Calculated properties

Within DFT (PBE), the (11-20) surface of PbCdSSe (P3m1) (4.1 Å film) is found to have an electron affinity of 4.38 eV.

Within PET-MAD-S 1.6 (machine-learned potential), Hg$_{2}$PbSeTe$_{2}$ (Cm) is found to have a highest zone-centre vibration of the computed cell of 173.4 cm⁻¹.

Within DFT (r2SCAN), the ZrGeTe$_{4}$(110) surface (Cmc2$_{1}$) (11.5 Å thick film) is found to have an electron affinity of 4.22 eV.

A 2D form of tetragonal BiOI (P4/nmm) (2-layer) was studied in r²SCAN+D3(BJ), where its cleavage energy equals 0.27 J/m².

GeSb$_{2}$Te$_{4}$ (R3m) was studied in r²SCAN+rVV10, where its volume equals 31.3 Å³ per atom.

Within DFT (PBE), the Sn$_{3}$SeTe$_{2}$(11-20) surface (P-3m1) (4.5 Å thick film) is found to have an ionization potential of 4.70 eV.

Within DFT (PBE), the Al$_{2}$NiPt(100) surface (Pmn2$_{1}$) (6.2 Å thick film) is found to have a density of states within about 0.2 eV of the Fermi level of 0.459 states/eV per atom.

Within PET-OMat-S (machine-learned potential), the AgLi$_{3}$(110) surface (Fm-3m) (9.1 Å thick film) is found to have a surface energy of 0.53 J/m².